Hf5N4 (No. 166), (10-11) facet, 11.0 Å film by rev-vdW-DF2 => vacuum work function 4.05 eV
ScCoPdAl (F-43m), (110) surface, 4.3 Å film by GGA-PBEsol => vacuum work function 3.76 eV